DFT results

Formula	Space group	Case	Method	Remark	VBM depth below vacuum [eV]
(010) Al5As3Sb2 surface	No. 8	6.2 Å film	PBEsol+D3	-	5.10
(11-20) H6MnNaRb2 surface	No. 164	11.9 Å film	HSE	-	3.18
(110) Bi2MgNi2Zr surface	No. 122	8.7 Å film	LDA	-	4.22
(110) lanthanum dititanate surface	No. 12	17.3 Å film	vdW-DF-cx	-	5.91
(11-20) BiGeNaTe3 surface	No. 156	8.6 Å film	HISS	-	5.02
(010) Al4GaP2Sb3 surface	No. 8	6.2 Å film	HSE	-	5.52
(101) zinc aluminum selenide surface	No. 121	9.7 Å film	GGA-PBEsol	-	5.95
(100) BiLa2N surface	No. 129	7.2 Å film	BEEF-vdW	-	3.16
(010) lithium zirconium oxide surface	No. 65	9.5 Å film	HSE	-	7.02
(11-20) CuMgP surface	No. 186	11.8 Å film	AM05	-	3.60
(110) AlRbS2 surface	No. 40	5.2 Å film	N12	-	4.86
(11-20) ClCoHO surface	No. 186	6.6 Å film	HISS	-	8.75
(11-20) BaBi2Li2Sr surface	No. 164	9.9 Å film	BEEF-vdW	-	3.52
(11-20) InSe2Y surface	No. 160	6.1 Å film	LDA	-	4.67
scandium(III) bromide	-	atomically thin sheet	r²SCAN	-	7.66
(010) GePtTe surface	No. 29	12.6 Å film	r²SCAN	-	5.11
(100) lead metastannate surface	No. 12	6.3 Å film	r²SCAN	-	6.98
In2GeTe	I-42d	(110) surface, 9.0 Å film	HISS	-	5.10
(100) CdHg2SeTe2 surface	No. 36	20.2 Å film	HISS+SOC	-	5.59
Hf3S2Se3Te	Cm	sheet, 1 layer	vdW-DF3-opt1	-	5.22
(11-20) As2CoO6 surface	No. 162	7.2 Å film	HISS	not the ground state	9.32
(100) HI2K surface	No. 140	3.9 Å film	LDA	-	6.27
(110) AgBaSe3Y surface	No. 63	4.0 Å film	LDA	-	4.69
(010) Ca5MgS6 surface	No. 12	5.9 Å film	HSE	-	4.50
PH4I	P4/nmm	sheet, 2 layers	rVV10	-	6.67
(100) HgP2 surface	No. 33	4.9 Å film	HISS	-	5.35
(110) magnesium boronitride surface	No. 123	10.9 Å film	BLYP	-	3.47
YScN2	C2/m	(010) surface, 14.9 Å film	r²SCAN	-	3.04
RbMgAgTe2	I-4m2	(100) surface, 9.0 Å film	SOGGA	-	4.17
Cs2MoOBr5	I4mm	(100) surface, 3.7 Å film	HSE	-	6.61
(100) CdCl2F2Rb2 surface	No. 139	11.4 Å film	GGA-PBEsol	-	6.01
HgZnSeTe	P3m1	(11-20) surface, 10.7 Å film	GGA-PBEsol	-	5.12